Calculated properties

Crystal & Space group & Case & Method & Result \\
\hline
GaHSiSr & P3m1, no. 156 & - & DFT (r2SCAN) & calculated widest gap near the Fermi level 0.692 eV; calculated gap between filled and empty levels 0.692 eV \\
Ag$_{3}$KNa$_{2}$P$_{2}$ & R$\bar{3}$m, no. 166 & H$_{i}$ (q = 0) center, 32-atom host supercell, chemical potentials taken from the elemental phases & DFT (r2SCAN) & defect formation energy 1.0 eV \\